Computed values

formula	symmetry	case	theory	remark	result
hexagonal molybdenum ditelluride	-	interstitial Ni	DD-RSH-CAM	a lower state may be missing; this method missed its lab check on levels	zero-phonon line for hole capture in charge state +1 0.59 eV; reorganisation energy λ for hole capture by a centre of charge +1 0.62 eV
AlCl3(ads) on (Al,Sc)-terminated Al3Sc(111) with preadsorbed Al (16.4 nm⁻²)	-	1.16 nm² surface supercell	rev-vdW-DF2	this method missed its lab check on clean surfaces; the surface itself rearranges; an adsorbed state may be short-lived	surface binding energy of the adsorbate, Eb (negative if bound) -1.84 eV; weakening of adsorption relative to the clean surface (positive if weaker) -0.04 eV
free sheet of graphene	-	one impact of a neutral 25 eV F atom, incident along the normal, aimed at a point 0.1 Å from the highest C atom, on a line that passes 0.10 Å from C at the top and 1.36 Å from C at the top, slab at 0 K, at the moment of the greatest force on the projectile	r2SCAN molecular dynamics	one trajectory, not a mean	force felt by the impacting particle 83.7 eV/Å; internuclear distance between the projectile and the closest C atom 0.94 Å; projectile depth below the topmost host atom (negative if above) -0.90 Å; projectile kinetic energy 5.71 eV
Ru(0001) (clean)	-	band of the antisymmetric deformation of CH3 bonded to Al (2 modes per cell) at the reacting site after the step AlMe3 → AlMe2* + Me*, 1.0 nm² supercell	r2SCAN+rVV10	such values missed their lab check in r2SCAN+rVV10; the product may have lower forms	harmonic wave number of the lowest-energy mode in the band 1428 cm⁻¹; highest harmonic normal-mode frequency within the band 1439 cm⁻¹
layered hexagonal (held flat) ZnS with Cd on 8.33% of the cation sites	-	stress-free, one quasi-random Zn44Cd4S48 cell	DFT (PBEsol)	not checked against measurements	energy above the wurtzite phase 327.2 meV per formula unit
GaSb (gallium antimonide)	#216	knocked-on antimony atom, struck atom bonded to 4 Ga, 14.3 eV transferred, single event, 144 atoms per cell, 0 K, initial momentum along [-0.2 -1 -0.57], 29° off the direction to a bonded atom, Ga lying 2.3 Å downrange at a lateral offset of 1.3 Å	r2SCAN molecular dynamics	-	time of maximum potential energy 250.6 fs; distance of the primary knock-on atom (PKA) from its initial position when the potential energy is highest 2.79 Å; d_min(Ga–Ga) reached in the cell 2.56 Å; minimum Ga–Sb distance reached in the cell 1.99 Å; d_min(Sb–Sb) reached in the cell 2.60 Å
elementary step Rh(hfac)(CO)2* → Rh(hfac)(CO)* + CO* on H-precovered Rh(111) (7.6 H/nm²)	-	1.57 nm² cell, hfac: hexafluoroacetylacetonate	RPBE//rev-vdW-DF2	the barrier may be too high, as the path starts above the reactants' lowest state	intrinsic activation energy of the surface step, from the adsorbed reactant 0.38 eV; Ea,app (from the gas-phase reactant) 0.40 eV; difference in gas-referenced transition-state energy between the covered and clean surfaces (covered − clean) 0.54 eV
a-In-Ga-O (cation ratio In:Ga = 1:5)	-	O atom (bonded to 3 Ga at 1.85 to 1.99 Å), quenched structure 5, no defects	HSE06 on r2SCAN geometries	such values missed their lab check; a learned potential made the glass	¹⁷O quadrupole coupling C_Q (eQV_zz/h) 5.74 MHz
zinc-blende ZnSe	#216	Ag on the Zn site, spin-polarized, total moment 1 μB at charge state 0 and 0 μB at charge state -1	r2SCAN + one-dimensional multiphonon theory with HSE06 coupling	from an extrapolated curve; such values missed their lab check badly, and real capture can be far faster	direct multiphonon-emission cross section for valence-band hole capture at room temperature, q = -1 2.2e-14 cm²
hydroxylated monoclinic ZrO2(-111), with 4.5 bridging OH per nm²	-	C atom (bonded to 3 H and C; one of 6 alike) of intact adsorbed SiH2(NHtBu)2, coverage 0.75 per nm²	PBEsol ΔSCF on r2SCAN+rVV10 geometries	its lab check passed, but had no case like this; a bond of the surface opens	EB(C 1s) (adsorbate-free surface E_vac = 0, calibrated to one experimental line) 289.34 eV
Al3Ti	I4/mmm	interstitial C next to a vacancy of Al, vacancy on the 2b Al site, D022 structure	r2SCAN + defect scattering theory	not checked against measurements; another form has nearly the same energy	direction-averaged residual resistivity per atomic percent in the dilute limit 13.4 μΩ cm per at.%; dilute-limit defect resistivity per at.% for current along a 9.74 μΩ cm per at.%; dilute-limit defect resistivity per at.% for current along c 20.7 μΩ cm per at.%
4H-SiC(0001), with one H on each top Si atom	-	etch step (*C)3Si• + Br2(g) → (*C)3SiBr + Br(g) (the dangling bond taking Br from Br2), 0.98 nm² cell	HSE06-D3(BJ)//r2SCAN+rVV10	not checked against measurements; on the hexagonally stacked one of this polytype's two terraces; without the halogen atom's spin-orbit coupling	ΔE (separated reactants → separated products) -2.12 eV; relative energy of the adsorbed product state (separated reactants = 0) -2.47 eV